AgAuSn in F-43m | hybrid DFT (HSE06) | calculated band gap: 0.00 eV